crystal	space group	case	theory	remark	result	measured
LiRu₇Rh₄	P-6m2	spin polarisation off	r²SCAN	-	formation enthalpy -0.01 eV atom⁻¹	-
SiTe₂O₈	P2	(001) face	r²SCAN	may be polar	specific surface energy 1.54 J m-2	-
RbNaNb2Se4	P63/mmc	-	r2SCAN+rVV10	-	bulk modulus K 68 GPa	-
Ta2V3Si	P63/mmc	(10-12) surface	r²SCAN	-	specific surface energy 2.94 J m-2	-
HfBeSi	P6₃/mmc	-	r²SCAN	-	ρ 8.53 g/cc; ΔE vs. competing phases -89 meV/atom; cohesive energy Ec 5.65 eV atom⁻¹; total DOS at the Fermi energy 0.12 per eV per atom	-
CsCdIBr2	P4/mmm	-	r²SCAN	-	bulk modulus K 27 GPa	-
Ba₂BiHfO₆	Fm-3m	-	r²SCAN	-	atomic volume 15.7 Å³/atom	-
Rb₂CdGe	Cmcm	(311) face	r²SCAN	perhaps lowered by a distortion	specific surface energy 0.38 J m-2	-
Sc₂HfIr₄Al	R-3m	-	PBEsol	-	net magnetic moment μ 0.00 Bohr magnetons per atom	-
RbPt₂Cd₃	Cmcm	-	r²SCAN	-	atomic volume 24.5 Å³/atom	-
ZrTiTe	Pnma	-	vdW-DF-cx	-	net magnetic moment μ 0.00 Bohr magnetons per atom	-
KSr3Ti2Ta2O12	P4/mmm	-	r²SCAN	-	atomic volume 12.5 Å³/atom	-
Be₃Sn₂P₄Se	P222	-	r²SCAN	-	shear modulus 54 GPa; Young's modulus (Y) 132 GPa	-
SrCdO₂	P3m1	-	HSE06 with spin-orbit coupling where it matters, at 300 K	-	density of states effective mass for electrons mde with the HSE06 hybrid functional 0.33 mₑ	-
Bi₃Ir₈Sb₅Se₆S₂	P1	-	Meep, on r2SCAN with the gap of HSE06	-	365 nm extinction ratio as a wire-grid polarizer 60.9 dB; transmittance of the wire-grid polariser at a wavelength of 365 nm 57 %	-
galena (PbS)	Fm-3m	-	r2SCAN+rVV10	-	electron density-of-states effective mass 0.45 mₑ; density of states effective mass of holes mdh 0.39 mₑ; minimum interband spacing to the next-higher band over near-edge electron states 1.50 eV; m*e along the lightest axis 0.19 mₑ; m*e along the heaviest axis 0.19 mₑ; energy separation between the CBM and the opposite-spin conduction band edge 0.00 eV	electron mass = 0.16 m_e (halite)